DFT results

C4Hf2TiW [R3m, #160], neutral antisite Ti on the W sublattice (Ti(W)), 32-atom cell, chemical potentials of the pure elements
functional: GGA-PBEsol
energy of formation: -2.07 eV